According to PBE0-D3(BJ) on r²SCAN+rVV10 geometries, one triplet O2 molecule in non-crystalline As$_{2}$Se$_{3}$ (at one cell's lowest site, centred 2.86 Å from the nearest atom of the undisturbed glass, closest contact O to Se 3.15 Å) (remark: not checked against measurements; a learned potential made the glass; the search can miss sites where the gas takes an electron or reacts) has a binding energy of the dissolved species in the host (free gas as zero, negative if bound) of -0.09 eV.
At the r²SCAN+rVV10 on r²SCAN geometries level, a-SiO$_{2}$ with one OH per six Si and one extra Ni atom (charge +1, Fermi level at mid-gap, mean over cells' lowest sites) (remark: not checked against measurements; the glass is a bond-switching model) shows an E$_{sol}$ (ref. bulk Ni) of 1.96 eV and a solution energy referenced to the isolated Ni atom of -2.89 eV.
According to r²SCAN+rVV10, one NO molecule in Si$_{22}$C$_{22}$O$_{33}$H$_{66}$ model of organosilicate glass (SiCOH) with a methyl-to-silicon ratio of 1 (at one cell's lowest site, centred 2.36 Å from the nearest atom of the undisturbed glass, closest contact O to H 2.67 Å) (remark: not checked against measurements; the glass is a bond-switching model; the search can miss sites where the gas takes an electron or reacts) has a binding energy of the dissolved species in the host (free gas as zero, negative if bound) of -0.30 eV and a ZPE correction to the solution energy of 0.03 eV.
At the PBEsol on rescaled r²SCAN geometries level, S$_\text{i}$ in Pt (platinum) in #225 (most stable site, S taken from S2 gas) (remark: not checked against measurements; run without spin, though r2SCAN would give the crystal moments; the small cell strains the interstitial, raising its energy) shows a solution energy without ZPE correction of 1.93 eV and an E$_{sol}$ incl. r2SCAN ZPE of 1.99 eV.
According to RPBE on r²SCAN geometries, Pd$_\text{i}$ in Ta (tantalum) in #229 (remark: not checked against measurements) has a dissolution energy of Pd, referenced to bulk Pd of 3.27 eV.
According to RPBE on rescaled r²SCAN geometries, B$_\text{i}$ in TaSi$_{2}$ (tantalum disilicide) in #180 (most stable site, B next to 4 Si and 4 Ta, B taken from B2H6 with release of H2) (remark: not checked against measurements) has a solution energy without ZPE correction of 1.74 eV and an E$_{sol}$ incl. r2SCAN ZPE of 1.42 eV.
At the r2SCAN meta-GGA level, Sn$_\text{W}$ in WC (tungsten carbide) in #187 (rich limits set by the pure elements or spontaneous vacancies, ignoring other compounds) (remark: not checked against measurements) shows a solution energy of Sn under W-rich conditions, relative to bulk Sn of 5.91 eV and a solution energy of Sn under C-rich conditions, relative to bulk Sn of 5.45 eV.
According to PBEsol on r²SCAN geometries, In$_\text{Si}$ in TiSi$_{2}$ (titanium disilicide) in #63 (the lowest of the inequivalent sites) (remark: not checked against measurements) has a solution energy of In relative to bulk In and bulk Si of 1.44 eV.
According to optB86b-vdW on r²SCAN geometries, Cr$_\text{i}$ in HfC (hafnium carbide) in #225 (remark: not checked against measurements) has a dissolution energy of Cr, referenced to bulk Cr of 6.95 eV.
At the RPBE on r²SCAN geometries level, Bi incorporated on the Ir sublattice in orthorhombic iridium monosilicide in Pnma (chemical potentials bounded by the elemental phases or spontaneous vacancy formation, competing compounds not considered) (remark: not checked against measurements) shows a solution energy of Bi under Ir-rich conditions, relative to bulk Bi of 3.96 eV and a solution energy of Bi under Si-rich conditions, relative to bulk Bi of 2.64 eV.
According to RPBE on r²SCAN geometries, Sn$_\text{Al}$ in NbAl$_{3}$ (niobium trialuminide) in #139 (the lowest of the inequivalent sites, rich limits set by the pure elements or spontaneous vacancies, ignoring other compounds) (remark: not checked against measurements) has a solution energy of Sn under Nb-rich conditions, relative to bulk Sn of 0.36 eV and a solution energy of Sn under Al-rich conditions, relative to bulk Sn of 0.91 eV.
At the HSE06 on r²SCAN geometries level, an excess Fe atom in non-crystalline Al$_{2}$O$_{3}$ (charge +1, Fermi level at mid-gap, mean over cells' lowest sites) (remark: not checked against measurements; a learned potential made the glass) shows a solution energy referenced to the isolated Fe atom of -2.29 eV.
At the RPBE on r²SCAN geometries level, Ta$_\text{Ir}$ in IrO$_{2}$ (iridium oxide) in #136 (remark: not checked against measurements) shows a solution energy of Ta relative to bulk Ta and bulk Ir of -5.94 eV.
According to DD-PBE0 on r²SCAN geometries, an excess Ti atom in non-crystalline Al$_{2}$O$_{3}$ (charge +1, Fermi level at mid-gap, mean over cells' lowest sites) (remark: not checked against measurements; a learned potential made the glass; charge or spin leaves the guest in some cells; an electronic state is unsure) has a solution energy referenced to the isolated Ti atom of -4.38 eV.
At the optB86b-vdW on r²SCAN geometries level, Rh on Ru's site in RuTi in Pm-3m (rich limits set by the pure elements or spontaneous vacancies, ignoring other compounds) (remark: not checked against measurements) shows a solution energy of Rh under Ru-rich conditions, relative to bulk Rh of -0.06 eV and a solution energy of Rh under Ti-rich conditions, relative to bulk Rh of -1.59 eV.
According to RPBE on r²SCAN geometries, In$_\text{Pt}$ in PtAl$_{2}$ (platinum dialuminide) in #225 (rich limits set by the pure elements or spontaneous vacancies, ignoring other compounds) (remark: not checked against measurements) has a solution energy of In under Pt-rich conditions, relative to bulk In of 3.20 eV and a solution energy of In under Al-rich conditions, relative to bulk In of 0.56 eV.
At the RPBE on r²SCAN geometries level, In on Ti's site in TiSi in Pnma (remark: not checked against measurements) shows a solution energy of In relative to bulk In and bulk Ti of 4.11 eV.
According to PBEsol on r²SCAN geometries, an interstitial Ir atom in low-density a-SiO$_{2}$ (charge +1, Fermi level at mid-gap, mean over cells' lowest sites) (remark: not checked against measurements; the glass is a bond-switching model) has an E$_{sol}$ (ref. bulk Ir) of 6.10 eV and a solution energy referenced to the isolated Ir atom of -2.28 eV.
According to HSE06 on r²SCAN geometries, an extra Ti atom in amorphous In2O3 (charge +4, Fermi level at mid-gap, mean over cells' lowest sites) (remark: not checked against measurements; a learned potential made the glass) has a solution energy referenced to the isolated Ti atom of -14.69 eV.
According to PBEsol on r²SCAN geometries, Pt$_\text{Al}$ in Mo$_{3}$Al in #223 (remark: not checked against measurements) has a solution energy of Pt relative to bulk Pt and bulk Al of 0.59 eV.
At the optB86b-vdW on r²SCAN geometries level, Re$_\text{Si}$ in ZrSi$_{2}$ (zirconium disilicide) in #63 (the lowest of the inequivalent sites) (remark: not checked against measurements) shows a solution energy of Re relative to bulk Re and bulk Si of 2.29 eV.
According to RPBE on r²SCAN geometries, Ge$_\text{C}$ in TiC (titanium carbide) in #225 (rich limits set by the pure elements or spontaneous vacancies, ignoring other compounds) (remark: not checked against measurements) has a solution energy of Ge under Ti-rich conditions, relative to bulk Ge of 3.02 eV and a solution energy of Ge under C-rich conditions, relative to bulk Ge of 3.52 eV.
At the PBEsol on r²SCAN geometries level, Be$_\text{Si}$ in Pd$_{2}$Si (palladium silicide) in #189 (the lowest of the inequivalent sites, rich limits set by the pure elements or spontaneous vacancies, ignoring other compounds) (remark: not checked against measurements) shows a solution energy of Be under Pd-rich conditions, relative to bulk Be of -1.34 eV and a solution energy of Be under Si-rich conditions, relative to bulk Be of 0.95 eV.
According to DD-PBE0 on r²SCAN geometries, an excess Ir atom in non-crystalline Y$_{2}$O$_{3}$ (charge 0, mean over cells' lowest sites) (remark: not checked against measurements; a learned potential made the glass) has a solution energy referenced to the isolated Ir atom of -3.80 eV.
At the DD-PBE0 on r²SCAN geometries level, an excess Au atom in non-crystalline Si$_{3}$N$_{4}$ (charge -1, Fermi level at mid-gap, mean over cells' lowest sites) (remark: not checked against measurements; a learned potential made the glass; the guest binds to a flaw of the glass in some cells) shows a solution energy referenced to the isolated Au atom of -0.59 eV.
According to RPBE on r²SCAN geometries, an excess Ga atom in non-crystalline Ta$_{40}$W$_{35}$Si$_{25}$ (relaxed from the largest voids, mean over sites) (remark: not checked against measurements; a learned potential made the glass; an estimate, as the glass settled further at some sites; the glass settled further at some sites) has an E$_{sol}$ (ref. bulk Ga) of 0.82 eV.
According to RPBE on r²SCAN geometries, La$_\text{Si}$ in Ni$_{3}$Si (trinickel silicide) in #221 (remark: not checked against measurements) has a solution energy of La relative to bulk La and bulk Si of 2.99 eV.
At the optB86b-vdW on r²SCAN geometries level, Fe on N's site in ZrN in Fm-3m (rich limits set by the pure elements or spontaneous vacancies, ignoring other compounds) (remark: not checked against measurements) shows a solution energy of Fe under Zr-rich conditions, relative to bulk Fe of 2.53 eV and a solution energy of Fe under N-rich conditions, relative to bulk Fe of 5.34 eV.
According to PBEsol on r²SCAN geometries, Fe on Al's site in Ni2Al3 in P-3m1 (the lowest of the inequivalent sites, rich limits set by the pure elements or spontaneous vacancies, ignoring other compounds) (remark: not checked against measurements) has a solution energy of Fe under Ni-rich conditions, relative to bulk Fe of 0.85 eV and a solution energy of Fe under Al-rich conditions, relative to bulk Fe of 1.88 eV.
According to RPBE on rescaled r²SCAN geometries, Ar trapped at a vacancy of Ti in Ti$_{5}$Si$_{3}$ (pentatitanium trisilicide) in #193 (the lowest of the inequivalent Ti sites, Ar next to 5 Ti and 3 Si, including the vacancy's formation, Ar taken from Ar gas, removed Ti referred to the pure element) (remark: not checked against measurements) has a solution energy without ZPE correction of 7.06 eV and an E$_{sol}$ incl. r2SCAN ZPE of 7.09 eV.
According to optB86b-vdW on r²SCAN geometries, In$_\text{i}$ in MoP (molybdenum phosphide) in #187 (remark: not checked against measurements; it pushes an atom of P off its site) has a dissolution energy of In, referenced to bulk In of 7.64 eV.
According to PBEsol on r²SCAN geometries, an excess Rh atom in non-crystalline GeS$_{2}$ (charge +1, Fermi level at mid-gap, mean over cells' lowest sites) (remark: not checked against measurements; a learned potential made the glass; the guest binds to a flaw of the glass in some cells; the glass settled further in some cells) has an E$_{sol}$ (ref. bulk Rh) of 0.01 eV and a solution energy referenced to the isolated Rh atom of -6.67 eV.